Simulation summary

| compound | system | method | result | experiment |
|---|---|---|---|---|
| (0001) hexagonal VSi2 surface | 10.6-Å-thick slab | RPBE | workfunction 3.8 eV | VSi2 (P6222): work function 3.2 eV (298 K) |
| CdI2-type PtSe2 | free-standing 2D crystal, 2L | DFT (LDA) | ionization energy 5.0 eV | - |